Simulation summary

Crystal, Case, Theory, Remark, ²⁹Si a_iso [MHz], A_dip(²⁹Si) (A∥ = A_iso + 2A_dip) [MHz]
elemental silicon-I, "pair made of a C substitutional and an Au substitutional, charge 0, spin 1/2, about Cs symmetry, nucleus: Si with 4 Si at 2.36 Å, 3.87 Å from the atom with the most spin", r²SCAN on HSE06 geometries, the isotropic part lacks core polarization, -16.7, -3.31